DFT results

formula; space group; system; method; remark; result
Be6NiZn; R-3m, No. 166; (11-20) slab, 5.5 Å thick film; HSE12; doubtful: it includes the strain energy of another functional's geometry; surface energy 1.84 J/m^2
BaSrAu4Al2Sn2; Imma, No. 74; -; SOGGA11; -; mixing energy relative to BaAu2AlSn and SrAu2AlSn in the P4/nmm structure -0.314 meV atom⁻¹
Co8Ga; I4/mmm, No. 139; (0 0 1) slab, 7.0 Å thick film; r2SCAN; -; net magnetic moment μ 1.60 μ_B/atom
SrCu2Se2; P-3m1; (11-20) surface, 4.1 Å film; WC; -; calculated smallest direct gap 1.142 eV